Task: estimate the hybrid DFT (HSE06) result for Ir_Zn in ZnTe (zinc telluride).
Answer: nearest-neighbour Ir–Te distance, charge state +1 2.55 Å, Ir displacement from the ideal lattice site, charge state +1 0.28 Å, nearest-neighbour Ir–Te distance, charge state 0 2.61 Å, Ir displacement from the ideal lattice site, charge state 0 0.04 Å, nearest-neighbour Ir–Te distance, charge state -1 2.56 Å and Ir displacement from the ideal lattice site, charge state -1 0.26 Å